Within DFT-LDA, the (001) surface of rock-salt YS [Fm-3m] (16.4 Å film) (remark: doubtful: it includes the strain energy of another functional's geometry) is found to have a surface energy of 0.83 J/m².

Within GGA-PBE, the O₄RuV(100) surface [Cmmm, orthorhombic] (6.5 Å film) (remark: doubtful: it includes the strain energy of another functional's geometry) is found to have a surface energy of 0.88 J/m².

the monoclinic NaNiO₂(100) surface (5.0 Å film) was studied in GGA-PBEsol, where its surface energy equals 0.82 J/m².

Within DFT-LDA, the CoCuV(100) surface [I4mm, tetragonal] (4.5 Å film) (remark: doubtful: it includes the strain energy of another functional's geometry) is found to have a surface energy of 3.17 J/m².

the orthorhombic B₄Fe(010) surface (7.9 Å film) was studied in GGA-PBE (remark: doubtful: it includes the strain energy of another functional's geometry), where its surface energy equals 3.53 J/m².

the B₂Mo₃(100) surface [P4/mbm, tetragonal] (9.0 Å film) was studied in MACE-MPA-0 (machine-learned potential), where its surface energy equals 3.15 J/m².

the N₅Sc₃Y₂(100) surface [C2/m, monoclinic] (19.1 Å film) was studied in PET-MAD-S 1.6 (machine-learned potential), where its surface energy equals 3.16 J/m².

the Al₄CuPt(100) surface [I422, tetragonal] (6.1 Å film) was studied in GGA-PBE, where its surface energy equals 1.31 J/m².

The (001) surface of CsSbO2 [C2/c] (4.7 Å film) was studied in MACE-MPA-0 (machine-learned potential), where its surface energy equals 0.21 J/m².

Within GGA-PBEsol, the (100) surface of BaAl4 [I4/mmm] (6.8 Å film) is found to have a surface energy of 0.93 J/m².

Within GGA-PBE, the (110) surface of TiMoN [I41md] (4.4 Å film) (remark: doubtful: it includes the strain energy of another functional's geometry) is found to have a surface energy of 2.70 J/m².

Within PET-MAD-S 1.6 (machine-learned potential), the (11-20) surface of GaAl2Sb3 [P3m1] (6.5 Å film) is found to have a surface energy of 0.65 J/m².

the corundum-type In₂O₃(0001) surface (9.7 Å film) was studied in r2SCAN meta-GGA, where its surface energy equals 1.36 J/m².

Within BLYP, the Ge₂HfPt(100) surface [Pmn2₁, orthorhombic] (7.6 Å film) (remark: doubtful: it includes the strain energy of another functional's geometry) is found to have a surface energy of 0.80 J/m².

the CuNiS₂Se₂(110) surface [P2/m, monoclinic] (8.7 Å film) was studied in MACE-MPA-0 (machine-learned potential), where its surface energy equals 0.20 J/m².

Within EAM (force field), the Cu(001) surface (21.7 Å film) is found to have a surface energy of 1.29 J/m². Experiment gives Cu (Fm-3m) a mean surface energy of 1.7 J/m² (approximate, solid-vapour).

Within GGA-PBEsol, the rhombohedral Bi(101̄1) surface [R3̄m, rhombohedral] (18.6 Å film) is found to have a surface energy of 0.37 J/m². In the lab, Bi (phase not stated) shows a mean surface energy of 0.5 J/m² (513 K).

The (11-20) surface of InY2AlN4 [P3m1] (5.4 Å film) was studied in GGA-PBEsol, where its surface energy equals 1.22 J/m².

the PbCl2-type F₂Sr(001) surface (3.7 Å film) was studied in GGA-PBEsol, where its surface energy equals 0.39 J/m². Experiment gives F2Sr (fluorite, Fm-3m) a surface energy of 0.26 J/m² (controlled cleavage).

Within GGA-PBE, the NiRuSi₄(112̄0) surface [R3̄m, rhombohedral] (3.9 Å film) (remark: doubtful: it includes the strain energy of another functional's geometry) is found to have a surface energy of 1.25 J/m².

the FeMnNi(112̄0) surface [P3m1, trigonal] (3.6 Å film) was studied in r2SCAN meta-GGA (remark: doubtful: it includes the strain energy of another functional's geometry), where its surface energy equals 1.14 J/m².

the fcc Ti(111) surface (19.0 Å film) was studied in GGA-PBE, where its surface energy equals 1.83 J/m². Measurements on Ti (P63/mmc) find a mean surface energy of 1.7 J/m².

The (100) surface of orthorhombic MgGeN2 [Pna21] (11.0 Å film) was studied in r2SCAN+D3(BJ)-ATM, where its surface energy equals 2.01 J/m².

Within PET-MAD-S 1.6 (machine-learned potential), the PbS₃Sn₂(101̄0) surface [P3̄m1, trigonal] (14.5 Å film) is found to have a surface energy of 0.17 J/m².

The (11-20) surface of AlB2-type VB2 [P6/mmm] (6.0 Å film) was studied in r2SCAN meta-GGA (remark: doubtful: it includes the strain energy of another functional's geometry), where its surface energy equals 3.27 J/m².

the MnP-type PdSi(001) surface (15.2 Å film) was studied in GGA-PBE (remark: doubtful: it includes the strain energy of another functional's geometry), where its surface energy equals 1.52 J/m².

The (001) surface of Co3Se4 [C2/m] (10.7 Å film) was studied in PET-OMat-S (machine-learned potential), where its surface energy equals 1.03 J/m².

Within GGA-PBE, the orthorhombic NaO₃Ta(001) surface [Pnma, orthorhombic] (11.1 Å film) is found to have a surface energy of 0.95 J/m².

Within MACE-MPA-0 (machine-learned potential), the Ni₃Pd₂PtSi₃(010) surface [Amm2, orthorhombic] (5.2 Å film) is found to have a surface energy of 1.65 J/m².

the LaLi₄Rb(112̄0) surface [P6/mmm, hexagonal] (7.8 Å film) was studied in PET-OMat-S (machine-learned potential), where its surface energy equals 0.24 J/m².

the ordered Ga₀.₄Al₀.₆P₀.₈As₀.₂(010) surface [Cm, monoclinic] (3.9 Å film) was studied in revPBE (remark: doubtful: it includes the strain energy of another functional's geometry), where its surface energy equals 0.57 J/m².

The (110) surface of Fe2PtNi [Pmmm] (4.2 Å film) was studied in GGA-PBEsol, where its surface energy equals 2.21 J/m².